Calculated properties

Q: What does HSE06//r2SCAN+rVV10 give for HfO₂ (amorphous, initially bare) after HF adsorption to a surface coverage of 5.0 per square nanometer (1.20 nm² supercell) (remark: a rebuilt layer, which a real surface needn't reach; one patch of a glass that a learned potential made)?
A: The valence band edge of the top half of the slab, referenced to the vacuum level is -7.58 eV and the E_LUMO − E_vac for the upper half of the slab is -2.18 eV.

Task: estimate the r2SCAN+rVV10 result for originally adsorbate-free β-Si₃N₄(101̄0) with 2.3 × 10¹⁴ N atoms/cm² each replaced by 3 Cl (1.32 nm² supercell) (remark: a rebuilt layer, which a real surface needn't reach).
Answer: valence band edge of the top half of the slab, referenced to the vacuum level -6.14 eV and E_LUMO − E_vac for the upper half of the slab -2.21 eV

Q: What does r2SCAN+rVV10 give for AlN(10-10), with one NH2 on each top Al and one H on each top N, after adsorbing 2.2 HF per nm² (0.93 nm² supercell)?
A: The valence band edge of the top half of the slab, referenced to the vacuum level is -5.33 eV and the E_LUMO − E_vac for the upper half of the slab is -0.96 eV.